First-principles data

r2SCAN on r2SCAN+rVV10 geometries run on bare AlN (10-10) substrate, Cl atom (bonded to Al of the surface) of reacted HCl (split into Cl (on Al) and H (on N)), adsorption density 1.08 nm⁻² (remark: other products may be lower) finished: Bader charge on Cl in the ground state = -0.83 e, Bader atomic charge q(Cl) in the core-hole final state, hole charge counted = 0.01 e, adsorbate Bader electron gain in the core-hole state (overstates charge transfer) = 0.16
RPBE//r2SCAN+rVV10 run on initially bare amorphous HfO2, after adsorbing 0.8 HCl per nm², reaction HCl(g) → HCl(surface, split or whole), 1.20 nm² cell (remark: not checked against measurements; one patch of a glass that a learned potential made) finished: average reaction energy from zero to this coverage = -1.83 eV
binary-encounter-Bethe (BEB) theory on Hartree-Fock orbitals with an ωB97M-V threshold run on gaseous CFCl2I, name: dichlorofluoroiodomethane (remark: not checked against measurements) finished: maximum total electron ionization cross section σ_max = 12.9 Å², electron energy at which the ionization cross section peaks = 72 eV
ωB97M-V without VV10//ωB97X-D3(BJ) run on gaseous AlCl(NMe2)2, name: chlorobis(dimethylamido)aluminium (remark: not checked against measurements) finished: isotropic static electronic polarizability = 15.9 Å³
hybrid DFT (HSE06) run on unsaturated bond on a Ge atom bonded to three other Ge atoms, close to the interface of GeO₂ on Ge(001), depth in Ge = 1.5 Å, relative to interface 2 (remark: one site in one model) finished: total spin magnetisation in charge state -1 = 0.00 μ_B, shortest bond length of the Ge atom, to Ge, charge state -1 = 2.471 Å, IAO charge on the germanium atom (q = -1) = -0.21 e
transition-state theory on r2SCAN+rVV10 run on amorphous Si₃N₄ with 4.3 NH₂ and 4.3 NH per 100 Å² of surface, reaction [C11H19O2]* + Mo(CO)6 → [C11H19O2]Mo(CO)5* + CO at a full inhibitor layer of 2,2,6,6-tetramethyl-3,5-heptanedione (enol) (bound by Hthd + NH2* → C11H19O2* + NH3; 1.7 per nm²), 10 Pa gas pressure, 1.16 nm² cell (remark: not checked against measurements; its edge-sharing tetrahedra may be unusually reactive; one patch of a glass that a learned potential made; the slab has a lower form; with estimated vibrations) finished: Arrhenius activation energy of the reaction from the adsorbed state at 250 °C = 1.98 eV, log10 of the pre-exponential factor for the reaction from the adsorbed state in s⁻¹ at 250 °C = 12.2, decadic logarithm of the rate coefficient in s⁻¹ for reaction out of the adsorbed state at 250 °C = -6.9, log k_b (base 10, backward reaction, s⁻¹) at 250 °C = 8.8, decadic logarithm of the reaction probability per incident molecule at 250 °C = -20.3
RPBE run on Cl at the Σ3 (112)[1-10] symmetric tilt grain boundary in fcc Rh, 1.41 solute atoms per nm² (remark: the same calculation in r2SCAN missed its lab check) finished: strongest-binding-site segregation energy, relative to the most stable site in bulk Rh (negative if bound) = -1.04 eV
r2SCAN ΔSCF run on low-density a-InGaZnO₄ model with ρ = 5.24 g·cm⁻³, hydroxyl's O at interstitial H (charge -1; with two electrons trapped on metals) (remark: a learned potential made the glass; without the cell's charged background, about 0.2 eV higher per unit of positive charge; some sites may ionize in a larger cell; some sites aren't minima in HSE06; most sites include a lasting rearrangement of the glass; most sites are probably less stable than at charge +1) finished: site-averaged O 1s CLS (32 sites, site BE minus mean O BE in the defect-free film) = 1.00 eV, XPS binding-energy shift of O 1s from the oxygen average in the defect-free film (lowest value among 32 sites) = 0.05 eV, O 1s BE shift vs. the defect-free film's O mean (highest of 32 sites) = 1.74 eV, mean core-level binding-energy shift ΔE_B of O 1s (3 sites bonded to 1 Ga and 1 Zn, zero at the O average of the defect-free film) = 1.19 eV, mean core-level binding-energy shift ΔE_B of O 1s (6 sites bonded to 2 In and 1 Zn, zero at the O average of the defect-free film) = 1.32 eV, O 1s BE shift vs. the defect-free film's O mean (average of the 3 sites with 3 In as bonded neighbors) = 1.19 eV